First-principles data

DD-PBE0 on HSE06 geometries gives a Ti–F defect pair (Ti(Hf)–Fᵢ) in monoclinic HfO₂ (charge -2, spin 1/2, about C1 symmetry, nucleus: Hf with 7 O at 2.01 to 2.32 Å, 3.72 Å from the atom with the most spin) (remark: hardly checked against measurements for such a metal; the isotropic part lacks core polarization) a ¹⁷⁷Hf Fermi contact hyperfine interaction of 8.90 MHz and a dipolar ¹⁷⁷Hf hyperfine coupling constant T (A∥ = a_iso + 2T) of 0.50 MHz.